Formula; Symmetry; System; Method; Remark; Result
RuNiSi4; P4/mmm; Pd substituting for Ru, 1 in 4; DFT (PBEsol); -; "lattice constant a 3.866 Å; lattice constant c 5.618 Å; mean distance from the doped site to its 8 nearest neighbours 2.475 Å; change in volume per atom 0.809 %"
Au₂S₃I; #166; neutral iodine-site vacancy, supercell of 24 atoms; DFT (PBE); -; density of states within about 0.4 eV of the Fermi level 0.546 states/eV per atom
In₂AlGaMg₂O₈; #6; -; DFT (PBE); -; electron effective mass 0.27 electron masses
Zn₂SeO; #65; -; RPBE; doubtful: it includes the strain energy of another functional's geometry; energy of mixing from ZnO and ZnSe in the P42/mnm structure 79.44 meV/atom
CoNi; #166; (112̄0) facet, 4.9 Å thick film; DFT (LDA); -; "density of states within about 0.2 eV of the Fermi level 1.428 states/eV per atom; largest spin moment on one atom 1.842 μB"
SnSi₂Ge₃; #156; neutral antisite tin on the silicon sublattice (site 1 of 2), 24-atom supercell, referenced to the pure elements; vdW-DF-C09; doubtful: it includes the strain energy of another functional's geometry; formation energy 0.18 eV
hexagonal iron germanide; -; neutral carbon in an interstitial position, supercell of 36 atoms; DFT (PBE); -; "density of states within about 0.4 eV of the Fermi level 0.724 states/eV per atom; spin polarisation near the Fermi level -42.96 %; net spin moment of the cell 20.11 μB; largest spin moment on one atom 1.805 μB"
Ga3Al3PSb5; P3m1; neutral Ga vacancy (site 2 of 3), 36-atom cell; DFT (LDA); -; "mean outward shift of the defect site's first shell of neighbours -0.391 Å; largest shift of a host atom 0.412 Å"